We ran MACE-MPA-0 (machine-learned potential) on TaNbSn3S7Se3 (Cm, monoclinic) (remark: doubtful: it includes the strain energy of another functional's geometry) and found that its E_mix (ref. Nb2Sn3S7Se3 and Ta2Sn3S7Se3, both Cm) is -1.777 meV atom⁻¹.